Computed values

| formula | space group | functional | remark | E_form [eV/atom] |
|---|---|---|---|---|
| Ge4PtRu3Zr4 | Pm | r2SCAN | - | -0.88 |
| Ag2AuPd5 | Cmmm | HSE06 | - | -0.09 |
| AsCdSbSi | I2_12_12_1 | PBEsol | - | 0.02 |
| Fe4Mn | I4/mmm | r2SCAN-L | - | 0.04 |
| In3AlAs4 | P3m1 | r2SCAN | - | -0.42 |
| GeSSe5Sn2 | Cm | LDA | - | -0.29 |
| Ag12AuIn3 | Fmm2 | r2SCAN | - | -0.05 |
| Ge2Ni4PdPt3Ti2 | I4mm | r2SCAN | - | -0.42 |
| BaBiLiTe3 | P2_1/m | MACE-MPA-0 (machine-learned potential) | - | -0.96 |
| Cd6S5Se | C222 | PET-OMAD-S (machine-learned potential) | - | -0.62 |
| AsIn3P2 | Pmn2_1 | r2SCAN+D4+SOC | doubtful: it includes the strain energy of another functional's geometry | -0.37 |
| GeHfNb2Si2Zr3 | Amm2 | PBEsol | - | -0.59 |
| SnPtTa4Te12 | P-1 | rev-vdW-DF2 | - | -0.28 |
| Ga2TiO5 | Cmcm | PBEsol | - | -2.38 |
| CrCu8 | I4/mmm | r2SCAN+rVV10 | - | 0.07 |
| CaMgY2 | P4/mmm | MACE-MPA-0 (machine-learned potential) | - | 0.01 |